r2SCAN+rVV10 gives a single H2S molecule on free-standing 1L h-BN with a triangular N-centred four-atom vacancy whose 6 edge atoms are replaced by O (physisorbed) a maximum displacement of the membrane atoms of 0.13 Å and a net magnetic moment of 0.00 μ_B.
RPBE gives a single Cu adatom on the Cu_0.75Cr_0.25 surface alloy on Cu(100) (alloyed in the top layer only) (remark: not checked against measurements; the added element's arrangement is assumed) a lowest-barrier direction's hop activation energy of 0.485 eV and an adatom–surface atom exchange barrier, Eex of 0.721 eV.
ωB97M-V//ωB97X-D3(BJ) predicts that the gas-phase dissociation Mo(NtBu)(OH)2⁺ → Mo(NtBu)(OH) + OH⁺ (remark: not checked against measurements) has an energy change on dissociation at 0 K of 10.45 eV.
PBE0-D3(BJ)//ωB97X-D3(BJ) gives the gas-phase dissociative ionization e⁻ + Rh(C5Me5)(cod) → Rh(cod)⁺ + C5Me5 + 2 e⁻ (cod: 1,5-cyclooctadiene) (remark: not checked against measurements) a thermodynamic energy threshold E_thr at 0 K of 9.75 eV.
r2SCAN+rVV10 predicts that the ligand transfer F* + HCl → Cl* + HF, which hands Cl to a top Li atom (originally bonded to 5 F) on (100)-oriented LiF surface (simulation cell with a 1.18 nm² cross-section parallel to the surface) has a new Cl–Li bond length in the product of 2.37 Å.
HSE06 on r2SCAN+rVV10 geometries predicts that a substrate-free Hf0.5Zr0.5O2 film 8 cation layers thick, cut parallel to the (001) plane of the monoclinic P21/c crystal (Hf/Zr alternating plane by plane, after adsorption of 2 H2O per side per 27 Å² cell) (remark: this method missed its lab check; sensitive to the arrangement of H; the k-mesh can miss a band edge) has an ionisation potential from the bulk valence band maximum at the higher-vacuum-level face of 7.19 eV and an E_vac − E_VBM(bulk) on the side with the lower vacuum level of 6.88 eV.
RPBE//r2SCAN+rVV10 predicts that the etch step *AlI2 + *I → AlI3(g) (the Al is an adatom, and takes I from the terrace) on Al(111) with 0.9×10¹⁴ I/cm² on its terrace (simulation cell with a 1.10 nm² cross-section parallel to the surface) (remark: not checked against measurements; a higher saddle may lie on the way) has an E_act of 0.06 eV, a transition-state energy relative to the adsorbed products of 0.21 eV and an overall energy barrier, desorption included (largest energy rise from any state to any later state) of 0.66 eV.
rev-vdW-DF2 predicts that CH2C(O)O/Pt(111) has a Bader charge on the adsorbate (net) of -0.56 e, a work function shift on adsorption at 1 adsorbate per 1.29 nm² of -0.09 eV and an ω_max of the adsorbate (harmonic) of 3089 cm^-1.
r2SCAN+rVV10 predicts that monolayer MoSe2 with an adsorbed Mo_5 cluster (most favorable stacked or standing-up configuration) has a min. d(Mo–Mo), intracluster of 2.27 Å, a shortest distance to a surface Se atom of 2.49 Å, a sum of the Bader charges of the cluster atoms of 1.15 e, a Σm_Hirshfeld over the cluster atoms (spin only) of 1.8 μ_B and an adhesion energy relative to the free cluster frozen in its supported geometry (positive = bound) of 4.42 eV.
harmonic transition-state theory on RPBE//rev-vdW-DF2 gives splitting of Mo(CH2CHCH2)(CO)2* into co-products Mo(CH2CHCH2)(CO)* and CO* on the (321) face of molybdenum (remark: the saddle has no imaginary mode on a rigid slab) a 200 °C forward rate constant, log10(k/s⁻¹) of 6.5, a 300 °C forward rate constant, log10(k/s⁻¹) of 7.5, a 400 °C forward rate constant, log10(k/s⁻¹) of 8.3 and a lg(k_rev/s⁻¹) at 300 °C, site-normalised, unit coverages of 6.2.
r2SCAN + defect scattering theory predicts that a Ru-for-Nb substitution in tetragonal niobium trialuminide in I4/mmm, No. 139 (Al3Ti-type structure) (remark: not checked against measurements; only the initial slope, as a whole at.% may add far less) has a Δρ0,avg/c in the dilute limit of 128 μΩ cm per at.%, an a-axis residual resistivity per atomic percent in the dilute limit of 125 μΩ cm per at.% and a residual resistivity increase per at.% of defects along [001], dilute limit of 136 μΩ cm per at.%.
r2SCAN ΔSCF predicts that an O atom (of a hydroxyl; neighbours Zn at 2.04 Å (which has 4 O), In at 2.10 Å (4 O); H at 0.992 Å; 0.99 Å from the defect) at interstitial H (charge -1; as a hydroxyl; nearest metals Zn at 2.6 Å, Ga at 2.7 Å, In at 2.7 Å, Zn at 2.8 Å and Ga at 2.8 Å) in amorphous InGaZnO4 (remark: a learned potential made the glass; metals trap two of the electrons, and in HSE06 such forms are almost never as stable as charge +1; without the cell's charged background, about 0.2 eV higher per unit of positive charge) has a ΔEB(O 1s) with respect to the pristine-film O average of 0.80 eV.
r2SCAN on r2SCAN+rVV10 geometries predicts that an O atom (in C4H10AlO; bonded to C and Al; accepting an H bond from O) of reacted AlMe2(OiPr) (split into C4H10AlO (on O) and CH3 (on Si)) on amorphous SiO2 with 4.1 OH per nm² (coverage 0.69 per nm²) (remark: one small patch, and a learned potential made the glass; the surface is metastable, as it has a lower form; other products may be lower) has a Q_Bader of O (ground state) of -1.39 e, a net Bader charge of the core-ionized oxygen atom, core-hole charge included of -0.79 e and a Bader electrons gained by the adsorbate upon core-hole creation (overestimates the charge transfer) of 0.15.
r2SCAN+rVV10 gives a free-standing (101) film of 4 cation layers cut from anatase (I41/amd) TiO2 (2×1 cell, with 2 HF taken up on each face per 39 Å² cell) (remark: not checked against measurements; these methods wrongly put other TiO2 phases below rutile) a total energy minus the energies of bulk rutile (P42/mnm) and isolated HF at 0 K of -112.9 meV per cation and an E_rel of the parent bulk (ref. bulk rutile, P42/mnm) of -4.3 meV per cation.
rev-vdW-DF2 gives the Si-terminated TaSi2(10-12) slab with W substituted at one Si site 0.4 Å below the surface a perpendicular height of tungsten measured from the outermost atoms of the clean surface of -0.18 Å, a W off-centering distance of 0.24 Å, a shortest W–Si distance of 2.56 Å, a shortest W–Ta distance of 2.66 Å, a net Bader charge of W of -0.19 e and a maximum host-atom displacement Δr_max of 0.48 Å.
LAK on r2SCAN geometries predicts that a Zn atom (bonded to 4 O; 3.26 Å from the defect) at interstitial H (charge -1; as H on metal; nearest metals Zn at 1.7 Å, Zn at 1.8 Å, Zn at 2.2 Å, Zn at 2.7 Å and Zn at 2.9 Å) in amorphous In-Ga-Zn oxide (In:Ga:Zn = 1:1:4) (remark: such values missed their lab check; a learned potential made the glass; usually not the lowest form at this charge) has a ⁶⁷Zn NQCC (C_Q) of -15.6 MHz.
RPBE-D3//r2SCAN+rVV10 predicts that SiCl4 adsorbed on bare Si(111), with adatoms and rest atoms (2×2) (not dissociated, surface concentration 0.65E14 cm-2) (remark: the same calculation in r2SCAN+rVV10 missed its lab check; at best metastable, as a reacted form is lower in r2SCAN+rVV10) has an E_slab+ads − E_slab − E_ads,free of -0.44 eV.
r²SCAN gives Mo substituting for Ni at the Σ3 (111)[1-10] symmetric tilt grain boundary in CsCl-type NiAl (one solute atom per 0.57 nm²) (remark: not checked against measurements) a Rice-Wang ΔW_sep per solute, most favorable free-surface site on either side of the fracture (< 0 embrittling) of -0.08 eV, a W_sep(segregated) − W_sep(clean), solute at the lowest-energy site on either fracture surface of -0.02 J/m^2 and a free-surface segregation energy ΔE_seg^FS in NiAl, relative to the solute on a substitutional bulk site, for the most stable site on either fracture surface (negative = segregation favored) of -0.47 eV.
PBE0-D3(BJ) gives the gas-phase reaction GeI4 + HF → GeFI3 + HI an imaginary frequency of the transition state (absolute value) of 245 cm^-1, a F···H separation in the TS structure for the bond undergoing scission of 1.076 Å, a Ge···I separation in the TS structure for the bond undergoing scission of 3.125 Å, a dTS(I-H), forming bond of 1.960 Å and a dTS(Ge-F), forming bond of 1.993 Å.
r²SCAN gives an O atom (bonded to 1 In, 1 Ga and 1 Zn at 1.86 to 2.12 Å) in amorphous In-Ga-Zn-O (In:Ga:Zn = 1:2:1) (quenched, defect-free, sample ID 4) (remark: such values missed their lab check; a learned potential made the glass) a ¹⁷O quadrupolar coupling constant C_Q of 3.93 MHz and an EFG asymmetry parameter η of 0.55.
PBE0-D3(BJ)//ωB97X-D3(BJ) gives the gas-phase reaction HfCpCl3 + Si(OCH3)(OSiH3)3 → Hf(CH3O)Cl3 + Si(OSiH3)3(cyclo[CHCHCHCHCH]) (second reactant: a molecular model of a methoxy group; surface modeled: silica) (remark: not checked against measurements) a reaction enthalpy ΔHr (298 K) of 95.2 kJ mol⁻¹.
r2SCAN with semicore states gives an In atom (bonded to 5 O at 2.01 to 2.15 Å) in amorphous In-Ga-Zn oxide (In:Ga:Zn = 3:1:2) (defect-free, quenched sample 1) (remark: such values missed their lab check, which had only other elements; a learned potential made the glass) an indium-115 quadrupolar coupling C_Q of 142 MHz.
rev-vdW-DF2 gives adsorbed Al(N(CH3)2)Br on Al3Ta(110) with Al termination a Bader charge on the adsorbate (net) of -0.39 e, a work function shift on adsorption at 1 adsorbate per 1.4 nm² of -0.13 eV and an ω_max of the adsorbate (harmonic) of 2975 cm^-1.
r²SCAN predicts that a C-for-La substitution in hexagonal lanthanum(III) oxide (+1 charge state, on the oxygen site with 4 lanthanum neighbors between 2.37 and 2.45 Å) (remark: such values missed their lab check, which had only other elements) has a ΔEB(La 3d) relative to the perfect crystal (initial state, mean of 3 atoms 2.5 Å from the defect centre) of 0.18 eV, an initial-state La 3d core-level binding energy shift relative to the pristine crystal for an atom 3.9 Å from the defect center of 0.04 eV and a ΔEB(La 3d) relative to the perfect crystal (initial state, mean of 3 atoms 4.5 Å from the defect centre) of 0.25 eV.
ωB97M-V without VV10//ωB97X-D3(BJ) gives gaseous MgCl(OiPr) (name: chloro(isopropoxo)magnesium) (remark: not checked against measurements) a static electronic polarizability (αxx + αyy + αzz)/3 of 11.6 Å3.
DD-PBE0 on HSE06 geometries predicts that the P–vacancy complex (P_Ge–V_Si) in zinc blende SiGe in F-43m, No. 216 (an ordered alloy, charge -2, spin 1/2, about Cs symmetry, nucleus: Si with 4 Ge at 2.40 to 2.41 Å, 6.22 Å from the atom with the most spin, mean of 2 alike) (remark: the isotropic part lacks core polarization) has an isotropic hyperfine constant a(²⁹Si) of -8.24 MHz and a ²⁹Si dipolar hyperfine coupling T (A∥ = a_iso + 2T) of -0.96 MHz.
CCSD(T) with measured sublimation enthalpies predicts that the reaction RuOF4(g) + 3 CH3OH(g) → Ru(s) + 2 CF2O(g) + CO2(g) + 6 H2(g) has a ΔH_rxn(298 K) of -2.86 eV.
scalar-relativistic r2SCAN gives the C–In pair (neutral atoms, isolated) (lowest-energy state found, zero impact parameter, as a function of c.m. collision energy) (remark: not checked against measurements) a closest-approach distance at 1000 eV of 0.4215 Å and a closest-approach distance at 3000 eV of 0.2694 Å.
HSE06 gives a B interstitial defect in monoclinic hafnium dioxide (charge 0, spin 1/2, about C1 symmetry, nucleus: Hf with 7 O at 2.04 to 2.23 Å, 2.97 Å from the atom with the most spin) (remark: this charge is never the stable one) a spin density integrated over the atom's Voronoi cell of 0.017 electrons, a s-orbital spin population in the atom's PAW sphere of 0.001 electrons, an integrated p spin density inside the atomic PAW sphere of 0.001 electrons and a Nd↑ − Nd↓ in the atom's PAW sphere of 0.016 electrons.
HSE06 ΔSCF on r2SCAN geometries gives Co on Al's site in alpha-Al2O3 in R-3c (charge 0, atom: O with 3 Al at 1.86 to 1.98 Å and 1 Co at 1.93 Å, 1.9 Å from the defect) (remark: such values missed their lab check) an O 1s XPS chemical shift relative to the defect-free host of 0.08 eV.
RPBE ΔSCF on r2SCAN+rVV10 geometries predicts that a Y atom (bonded to 15 C) of gaseous tris(methylcyclopentadienyl)yttrium (Y(MeCp)3) (molecule in vacuo) (remark: its lab check passed, but lacked some of these elements; less sure for a transition metal in a compound) has a core-level Y 3d5/2 binding-energy shift (relative to Y bonded to 15 C in gaseous YCp3) of -0.30 eV.
r2SCAN+rVV10 predicts that the reaction Sc* + 3 F* + 3 Al(CH3)3(g) → Sc vacancy + Sc(CH3)3(g) + 3 AlF(CH3)2(g) at a top Sc atom (originally bonded to 6 F) on ScF3(100) surface at a six-coordinate site (simulation cell with a 1.62 nm² cross-section parallel to the surface) (remark: this method missed its lab check on which materials etch; includes a rearrangement of the surface; the vacancy's form may be peculiar to r2SCAN+rVV10) has a net reaction energy per atom removed of 6.21 eV.